Calculated properties

Calculations on Fe3O2Br5 in C2/m with r2SCAN+U+rVV10 yield a volume of 27.5 Å³ per atom.
Calculations on FeSr2P2 in Ibam with r2SCAN yield an energy above competing phases of 35 meV/atom.
Calculations on V2LaSrO6 in Fm-3m with r2SCAN yield a density of 6.09 g/cm³, an energy above competing phases of 5 meV/atom, a cohesive energy of 6.38 eV/atom and a states at Fermi level of 0.31 per eV per atom.
Calculations on Sn2PdLa in Cmcm with r2SCAN yield a density of 7.90 g/cm³, a cohesive energy of 4.49 eV/atom and a states at Fermi level of 0.42 per eV per atom.
Calculations on GaAuMg in P-62m with r2SCAN yield a shear modulus of 34 GPa and a Young's modulus of 89 GPa.
With PBE, we obtain for titanium disulfide in P21/c a density of 3.43 g/cm³, an energy above competing phases of 146 meV/atom and a cohesive energy of 4.96 eV/atom. Experiment gives TiS2 (P-3m1) a density of 3.22 g/cm³ (293 K) and a cohesive energy of 4.94 eV per atom (heats of formation).
Calculations on Ga3Eu2Ge in P6/mmm with r2SCAN yield a largest atomic moment of 6.84 μB, a magnetisation of 1.17 T, a size of the spin polarisation at Fermi level of 54 % and a lead of parallel spins over the best other order of 4 meV per magnetic atom.
With PBE, we obtain for Cr3Re in Pm-3n a magnetic moment of 0.00 μB per atom.
With r2SCAN+U, we obtain for MnNaAsPO7 in P1 a largest atomic moment of 3.36 μB, a magnetisation of 0.00 T and a lead of parallel spins over the best other order of -2 meV per magnetic atom.
With r2SCAN+rVV10, we obtain for SbO2F in C2/m a shear modulus of 50.2 GPa and a Young's modulus of 123 GPa.
With r2SCAN+DMFT on the frontier bands at 600 K, paramagnetic, we obtain for magnesiocoulsonite (V2MgO4) (bands: r2scan, kelvin: 600) a paramagnet's gap by DMFT on the frontier bands of 1.7 eV, a paramagnet's lasting local moment along one axis by DMFT on the frontier bands of 2 μB and an instantaneous local moment along one axis by DMFT on the frontier bands of 1.99 μB.
With r2SCAN, we obtain for Th2MnAl4 in Cmcm a density of 6.68 g/cm³, an energy above competing phases of 50 meV/atom, a cohesive energy of 4.61 eV/atom and a states at Fermi level of 0.44 per eV per atom.
With r2SCAN+rVV10, we obtain for PdBaF4 in Cmc21 a formation energy of -2.83 eV per atom.
Calculations on Sr2Fe3RhSi4 in P-4m2 with r2SCAN yield a bulk modulus of 74 GPa.
Calculations on Rb3LuO6 in P63/m with r2SCAN yield a formation energy of -1.52 eV per atom.
Calculations on strontium perchlorate in Fddd with r2SCAN+rVV10 yield a formation energy of -0.78 eV per atom. Experiment gives Sr(ClO4)2 (phase not stated) a formation enthalpy of -762.69 kJ/mol (298 K).
With r2SCAN, we obtain for cubic yttrium hydride oxide in F-43m a density of 4.79 g/cm³, an energy above competing phases of -33 meV/atom and a cohesive energy of 5.60 eV/atom.
With PBE, we obtain for Fe3Co3Ga2 in Pn-3m a formation energy of -0.18 eV per atom.
With GW (G0W0 from r2SCAN), we obtain for behoite (beryllium hydroxide) a calculated band gap of 9.09 eV.
With PBE, we obtain for Y3CaH6 in R-3m (spin-restricted) a calculated band gap of 0.00 eV.
With r2SCAN+rVV10, we obtain for Nb2NaS4 in P3m1 a formation energy of -1.34 eV per atom.
With PBEsol, harmonic, we obtain for SnCdTl2Te4 in I-42m (element: Tl) a lowest optical phonon at Γ (negative if imaginary) by PBEsol of 24 cm⁻¹, a highest phonon at Γ without the LO shift by PBEsol of 183 cm⁻¹, a lowest phonon among the waves that double the cell (negative if imaginary) by PBEsol of 18 cm⁻¹, a most imaginary phonon (negative, or 0 if there is none) by PBEsol of 0 cm⁻¹, a top of the phonon spectrum by PBEsol of 183 cm⁻¹ and a mean phonon frequency by PBEsol of 78 cm⁻¹.
Calculations on CoPO4 in Pnma with r2SCAN+U yield a volume of 11.2 Å³ per atom.
Calculations on Na2Mg3C6Cl8 in C2/m with r2SCAN+rVV10 yield a density of 2.26 g/cm³, an energy above competing phases of 26 meV/atom, a cohesive energy of 4.87 eV/atom and a states at Fermi level of 0.00 per eV per atom.